Calculated properties

1. α-Al2O3 (space group R-3c), F incorporated on the O sublattice, charge 0, spin 1/2, about C2 symmetry, nucleus: Al with 1 F at 1.78 Å and 5 O at 1.85 to 1.97 Å, 2.96 Å from the atom with the most spin, mean of 2 alike: HSE (remark: this charge is never the stable one; the isotropic part lacks core polarization) a_iso(²⁷Al) 24.2 MHz, axial part b of the aluminum-27 hyperfine interaction (A∥ = A_iso + 2b) 1.69 MHz